DFT results

Within DFT-r2SCAN, tetragonal Sc₂MnIr₃Si₄ in P4̄m2 is found to have a states at the Fermi level per eV per atom of its element (Sc 3d) of 0.82, a states at the Fermi level per eV per atom of its element (Mn 3d) of 0.54, a states at the Fermi level per eV per atom of its element (Ir 5d) of 0.42 and a states at the Fermi level per eV per atom of its element (Si 3p) of 0.32. NiAl2 in I4/mcm was studied in DFT-r2SCAN, where its states at the Fermi level per eV per atom of its element (Ni 3d) equals 0.32 and its states at the Fermi level per eV per atom of its element (Al 3p) equals 0.26. Within DFT-r2SCAN, monoclinic Rh₂PdSn₄ in C2/m is found to have a states at the Fermi level per eV per atom of its element (Rh 4d) of 0.34, a states at the Fermi level per eV per atom of its element (Pd 4d) of 0.14, a states at the Fermi level per eV per atom of its element (Sn 5s) of 0.049 and a states at the Fermi level per eV per atom of its element (Sn 5p) of 0.28. hexagonal SrAg₂Zn₃ in P6/mmm was studied in DFT-r2SCAN, where its states at the Fermi level per eV per atom of its element (Sr 4d) equals 0.90, its states at the Fermi level per eV per atom of its element (Ag 4d) equals 0.045 and its states at the Fermi level per eV per atom of its element (Zn 3d) equals 0.006. Ti2Ru3Ga in P-3m1 was studied in DFT-r2SCAN, where its states at the Fermi level per eV per atom of its element (Ti 3d) equals 0.42, its states at the Fermi level per eV per atom of its element (Ru 4d) equals 0.49, its states at the Fermi level per eV per atom of its element (Ga 4s) equals 0.057 and its states at the Fermi level per eV per atom of its element (Ga 4p) equals 0.40. Within DFT-r2SCAN, tetragonal TbTiGe in P4/nmm is found to have a states at the Fermi level per eV per atom of its element (Tb 5d) of 0.50, a states at the Fermi level per eV per atom of its element (Ti 3d) of 0.45, a states at the Fermi level per eV per atom of its element (Ge 4s) of 0.003 and a states at the Fermi level per eV per atom of its element (Ge 4p) of 0.10. Within DFT-r2SCAN, TiMnNiGa in F-43m is found to have a states at the Fermi level per eV per atom of its element (Ti 3d) of 1.39, a states at the Fermi level per eV per atom of its element (Mn 3d) of 1.61, a states at the Fermi level per eV per atom of its element (Ni 3d) of 0.67, a states at the Fermi level per eV per atom of its element (Ga 4s) of 0.039 and a states at the Fermi level per eV per atom of its element (Ga 4p) of 0.21. orthorhombic CaZn₁₀Al₂ in Fmmm was studied in DFT-r2SCAN, where its states at the Fermi level per eV per atom of its element (Ca 3d) equals 0.36, its states at the Fermi level per eV per atom of its element (Zn 3d) equals 0.006 and its states at the Fermi level per eV per atom of its element (Al 3p) equals 0.23. Within DFT-r2SCAN, tetragonal Pd₁₂AuSn₃ in P4/mmm is found to have a states at the Fermi level per eV per atom of its element (Pd 4d) of 0.71, a states at the Fermi level per eV per atom of its element (Au 5d) of 0.42, a states at the Fermi level per eV per atom of its element (Sn 5s) of 0.13 and a states at the Fermi level per eV per atom of its element (Sn 5p) of 0.29. orthorhombic LaMn₂Al₁₀ in Cmcm was studied in DFT-r2SCAN, where its states at the Fermi level per eV per atom of its element (La 5d) equals 0.47, its states at the Fermi level per eV per atom of its element (La 4f) equals 0.11, its states at the Fermi level per eV per atom of its element (Mn 3d) equals 0.83 and its states at the Fermi level per eV per atom of its element (Al 3p) equals 0.18. Within DFT-r2SCAN, rhombohedral ScZrSeS in R3m is found to have a states at the Fermi level per eV per atom of its element (Sc 3d) of 1.56, a states at the Fermi level per eV per atom of its element (Zr 4d) of 1.10, a states at the Fermi level per eV per atom of its element (Se 4p) of 0.077 and a states at the Fermi level per eV per atom of its element (S 3p) of 0.13. Within DFT-r2SCAN, orthorhombic Ce₅P₄S in Immm is found to have a states at the Fermi level per eV per atom of its element (Ce 5d) of 0.30, a states at the Fermi level per eV per atom of its element (Ce 4f) of 0.68, a states at the Fermi level per eV per atom of its element (P 3p) of 0.041 and a states at the Fermi level per eV per atom of its element (S 3p) of 0.020. Within DFT-r2SCAN, tetragonal Y₂Pt₃CuGa₄ in P4̄m2 is found to have a states at the Fermi level per eV per atom of its element (Y 4d) of 0.82, a states at the Fermi level per eV per atom of its element (Pt 5d) of 0.30, a states at the Fermi level per eV per atom of its element (Cu 3d) of 0.15, a states at the Fermi level per eV per atom of its element (Ga 4s) of 0.037 and a states at the Fermi level per eV per atom of its element (Ga 4p) of 0.50. Within r2SCAN+rVV10, monoclinic La₆Sn₂SbTe₃ in C2/m is found to have a states at the Fermi level per eV per atom of its element (Te 5s) of 0.001 and a states at the Fermi level per eV per atom of its element (Te 5p) of 0.044. Within DFT-r2SCAN, tetragonal LaPt₂GaSi in P4/nmm is found to have a states at the Fermi level per eV per atom of its element (La 5d) of 0.71, a states at the Fermi level per eV per atom of its element (La 4f) of 0.075, a states at the Fermi level per eV per atom of its element (Pt 5d) of 0.33, a states at the Fermi level per eV per atom of its element (Ga 4s) of 0.025, a states at the Fermi level per eV per atom of its element (Ga 4p) of 0.46 and a states at the Fermi level per eV per atom of its element (Si 3p) of 0.45. Within DFT-r2SCAN, Ca4Mg3Cu in P4/mmm is found to have a states at the Fermi level per eV per atom of its element (Ca 3d) of 0.85 and a states at the Fermi level per eV per atom of its element (Cu 3d) of 0.063. Within DFT-r2SCAN, tetragonal MgZrIn₆ in P4/mmm is found to have a states at the Fermi level per eV per atom of its element (Zr 4d) of 1.04, a states at the Fermi level per eV per atom of its element (In 5s) of 0.11 and a states at the Fermi level per eV per atom of its element (In 5p) of 0.23. Within DFT-r2SCAN, Cu10GaAl6 in P-31m is found to have a states at the Fermi level per eV per atom of its element (Cu 3d) of 0.058, a states at the Fermi level per eV per atom of its element (Ga 4s) of 0.049, a states at the Fermi level per eV per atom of its element (Ga 4p) of 0.19 and a states at the Fermi level per eV per atom of its element (Al 3p) of 0.25. Mg16Al12Ge in R3m was studied in DFT-r2SCAN, where its states at the Fermi level per eV per atom of its element (Al 3p) equals 0.31, its states at the Fermi level per eV per atom of its element (Ge 4s) equals 0.067 and its states at the Fermi level per eV per atom of its element (Ge 4p) equals 0.47. Within DFT-r2SCAN, tetragonal NbPd₉Cu₂ in P4/mmm is found to have a states at the Fermi level per eV per atom of its element (Nb 4d) of 1.08, a states at the Fermi level per eV per atom of its element (Pd 4d) of 0.88 and a states at the Fermi level per eV per atom of its element (Cu 3d) of 0.32. Within DFT-r2SCAN, Y6In2ON in Fm-3m is found to have a states at the Fermi level per eV per atom of its element (Y 4d) of 0.72, a states at the Fermi level per eV per atom of its element (In 5s) of 0.00, a states at the Fermi level per eV per atom of its element (In 5p) of 0.013, a states at the Fermi level per eV per atom of its element (O 2p) of 0.040 and a states at the Fermi level per eV per atom of its element (N 2p) of 0.025. Within DFT-r2SCAN, tetragonal Hf₃Ag₄ in I4/mmm is found to have a states at the Fermi level per eV per atom of its element (Hf 5d) of 0.49 and a states at the Fermi level per eV per atom of its element (Ag 4d) of 0.026. orthorhombic Mg₅Zn₆ in Cmmm was studied in DFT-r2SCAN, where its states at the Fermi level per eV per atom of its element (Zn 3d) equals 0.004. Within DFT-r2SCAN, tetragonal ScMg₄Cu₅ in P4/mmm is found to have a states at the Fermi level per eV per atom of its element (Sc 3d) of 0.89 and a states at the Fermi level per eV per atom of its element (Cu 3d) of 0.068.